Computed values

NbMo2CN2 in P-6m2, hexagonal, biaxial ε_∥ = -1%, (11-20) plane / PBEsol / volume: 10.1 Å³ per atom
Gd3MnFeC6 in P63/m, hexagonal / PBE+U / volume: 13.1 Å³ per atom
In3P2As in Pmm2, orthorhombic / GFN1-xTB (tight binding) / volume: 27.0 Å³ per atom
PbTiO2S in P4/mmm, tetragonal / PBE / volume: 15.7 Å³ per atom